Task: estimate the HSE06 on r2SCAN geometries result for an O atom (bonded to 1 In, 1 Ga and 2 Zn; 3.50 Å from the defect) at interstitial H (charge -1; as a hydroxyl; nearest metals Ga at 2.4 Å, Ga at 2.5 Å, Zn at 2.8 Å, Ga at 2.9 Å and Ga at 3.1 Å) in amorphous InGaZnO4 (remark: such values missed their lab check; a learned potential made the glass; metals trap two of the electrons, and in HSE06 such forms are almost never as stable as charge +1).
Answer: ¹⁷O quadrupole coupling constant (C_Q) -3.03 MHz